Computed values

crystal & symmetry & case & theory & remark & ΔH$_f$ [eV/atom] & experiment \\
\hline
orthorhombic intermetallic Fe$_3$Pd$_5$ & Cmmm, no. 65 & - & RPA@PBEsol & doubtful: it includes the strain energy of another functional's geometry & -0.19 & - \\
tetragonal intermetallic CrMn$_2$Ni$_5$ & I4/mmm, no. 139 & - & PBEsol & doubtful & -0.06 & - \\
tetragonal titanium tantalum niobium carbide (TiTa$_2$NbC$_4$) & P4/mmm, no. 123 & - & r²SCAN & - & -0.84 & - \\
Mo2ReS5Te & Cm & nanosheet, 1 monolayer & r2SCAN+D3(BJ) & - & -0.65 & - \\
monoclinic Nb$_2$WS$_5$Se & Cm, no. 8 & sheet, 1 layer & r2SCAN+D3(BJ) & - & -1.03 & - \\
tetragonal intermetallic WPt$_5$Cu$_4$ & P4/mmm, no. 123 & - & r²SCAN & - & -0.20 & - \\
tetragonal intermetallic Mg$_5$La$_2$Sc & I4/mmm, no. 139 & - & r²SCAN & - & -0.07 & - \\
D024 TiNi$_3$ & - & - & LDA & doubtful: it includes the strain energy of another functional's geometry & -0.53 & formation enthalpy -140.16 kJ/mol (298 K) \\
cubic intermetallic BaCaZnIn & F-43m, no. 216 & - & PBEsol+D3 & doubtful: it includes the strain energy of another functional's geometry & -0.30 & - \\
cubic iridium indium selenide (Ir$_4$InSe$_8$) & F-43m, no. 216 & - & PBEsol & - & -0.30 & - \\
monoclinic intermetallic Ti$_4$CoNiAl$_5$ & Pm, no. 6 & - & HSE06 & - & -0.40 & - \\
monoclinic Ga$_6$Te$_3$SeS$_2$ & Cm, no. 8 & - & LDA & doubtful: it includes the strain energy of another functional's geometry & -0.45 & - \\